DFT results

Calculations on AlB2-type YB₂ with r2SCAN yield a density of states N(E) averaged over approximately EF ± 0.2 eV of 0.277 states/eV per atom and a Fermi velocity averaged over the Fermi surface of 6.633 10⁵ m/s.
Calculations on a (001) film of NiSi (about 11 Å thick, with Ti for the outermost Ni) with PBEsol yield a density of states N(E) averaged over approximately EF ± 0.2 eV of 0.569 states/eV per atom.
Calculations on the (11-20) surface of CaAl2Si2 (P-3m1) (6.2 Å film) with PBEsol yield a density of states N(E) averaged over approximately EF ± 0.2 eV of 0.286 states/eV per atom.
With PBE+D3(BJ), we obtain for a 2D sheet of ordered MoS₀.₇₅Te₁.₂₅ (Pm, No. 6) (2 layers) a density of states N(E) averaged over approximately EF ± 0.2 eV of 0.331 states/eV per atom.